DFT results

When YFeSn₃ (No. 65) is calculated with DFT (r2SCAN), the formation energy is -0.2 eV/atom. We ran r²SCAN+rVV10 on Cs₂RbAg₂Br₇ (No. 139) and found that its formation energy is -1.2 eV/atom. When LiMnOsO6 (C2) is calculated with DFT (r2SCAN), the formation energy is -1.5 eV/atom. We ran r²SCAN+U on Cs4NaPu3O12 (I4/m) and found that its formation energy is -2.4 eV/atom.